Simulation summary

Within r2SCAN+U, orthorhombic UTa3O10 in Fddd is found to have a saturation magnetic polarisation J_s of 0.062 T.
CrFe2Ni9 in P4/mmm was studied in DFT-r2SCAN, where its saturation magnetic polarisation J_s equals 1.33 T and its spin polarisation P(E_F) equals 13 %.
orthorhombic Mn2Fe5Si8O24 in Pnnm was studied in r2SCAN+U, where its saturation magnetic polarisation J_s equals 0.10 T.
Within DFT-r2SCAN, NaGdP2S6 in P-1 is found to have a saturation magnetic polarisation J_s of 0.35 T.
Ti5Fe4Ga in P4/mmm was studied in DFT-r2SCAN, where its saturation magnetic polarisation J_s equals 0.16 T and its spin polarisation P(E_F) equals 6 %.
Within DFT-r2SCAN, tetragonal La3Y2Mg in P4/mmm is found to have a saturation magnetic polarisation J_s of 0.053 T and a spin polarisation P(E_F) of 18 %.
Within DFT-r2SCAN, cubic Fe3Si in Pm-3n is found to have a saturation magnetic polarisation J_s of 1.91 T and a spin polarisation P(E_F) of -12 %. In experiments on Fe3Si (Fm-3m), the saturation magnetisation is 1.24 T.
Within DFT-r2SCAN, monoclinic Co4Ni3Pd in C2/m is found to have a saturation magnetic polarisation J_s of 1.30 T and a spin polarisation P(E_F) of -71 %.
Within DFT-r2SCAN, monoclinic Zr2Mo in C2/m is found to have a saturation magnetic polarisation J_s of 0.15 T and a spin polarisation P(E_F) of 5 %.
orthorhombic Fe14IrZn in Cmmm was studied in DFT-r2SCAN, where its saturation magnetic polarisation J_s equals 2.30 T and its spin polarisation P(E_F) equals -41 %.
Within DFT-r2SCAN, NaV2Se3S in Pm is found to have a saturation magnetic polarisation J_s of 0.23 T.
Within DFT-r2SCAN, cubic Zr6Co23 in Fm-3m is found to have a saturation magnetic polarisation J_s of 1.02 T and a spin polarisation P(E_F) of -23 %.
Within r2SCAN+U, monoclinic Rb2KCeCl6 in P21/c is found to have a saturation magnetic polarisation J_s of 0.034 T.
Within DFT-r2SCAN, cubic ZrTiTaNb in F-43m is found to have a saturation magnetic polarisation J_s of 0.24 T and a spin polarisation P(E_F) of 21 %.
Within r2SCAN+rVV10, monoclinic NpCl4 in C2/m is found to have a saturation magnetic polarisation J_s of 0.26 T.
Within DFT-r2SCAN, tetragonal LiYbNb2O6F in I-4m2 is found to have a saturation magnetic polarisation J_s of 0.028 T and a spin polarisation P(E_F) of -86 %.